First-principles data

We ran DFT (PBEsol) on a neutral Al-on-Cu antisite (next to 3 Al, 6 Cu and 3 Ni) in NiCu2Al2 [R3m] (35-atom cell, from the pure elements) and found that its E_f is -0.8 eV.

We ran DFT (PBEsol) on the (110) surface of Ca5AuZn4 [P4/mmm] (10.2 Å film) and found that its vacuum work function is 3.0 eV.

When Mo at the Sn position in rocksalt tin selenide (on 1 of 16 sublattice sites) is calculated with DFT-LDA (remark: doubtful: the moment doesn't fit the electron count, so bands are partly filled on this k-mesh), the cell spin magnetic moment is 2.453 Bohr magnetons and the largest single-site spin moment (m_max) is 1.789 Bohr magnetons.

We ran HSE12s on Ti4AlSiN2 [P-6m2] and found that its density of electronic states g(E) within roughly 0.2 eV on either side of the Fermi level is 0.365 states/eV per atom.

We ran r2SCAN meta-GGA on Sc2ZrNiCu2AlGa2 [Amm2] (remark: doubtful: the cell and its end members may not have kept one structure) and found that its mixing energy relative to Sc2ZrNiCu2Al3 and Sc2ZrNiCu2Ga3 in the Amm2 structure is -0.803 meV per atom.

We ran r2SCAN meta-GGA on La5YBi2Te4 [C2] and found that its cell volume per atom is 34 Å^3/atom.

When Cs2Ga3 [I4/mmm] is calculated with DFT (PBEsol), the cell volume per atom is 31 Å^3/atom.

When LaYPS [R3m] is calculated with OFR2, the density of electronic states g(E) within roughly 0.4 eV on either side of the Fermi level is 0.336 states/eV per atom.

We ran rev-vdW-DF2 on the (001) facet of β-lithium aluminum hydride (10.4 Å thick film) and found that its calculated band-gap energy is 4.4 eV.

We ran HSE06 hybrid DFT on neutral Hf on the Zr site (site 2 of 2) in ScHfZr6 [P-6m2] (24-site supercell) and found that its density of electronic states g(E) within roughly 0.4 eV on either side of the Fermi level is 0.582 states/eV per atom.

We ran r²SCAN+rVV10 on Pb at the Ga position in Fr2AgGaF6 [Fm-3m] (on 1 of 4 sublattice sites) (remark: doubtful: the moment doesn't fit the electron count, so bands are partly filled on this k-mesh) and found that its cell spin magnetic moment is 0.750 Bohr magnetons and its largest single-site spin moment (m_max) is 0.105 Bohr magnetons.

When Ba3Zn2NiO6 [C2] is calculated with DFT-LDA, the largest single-site spin moment (m_max) is 1.383 Bohr magnetons.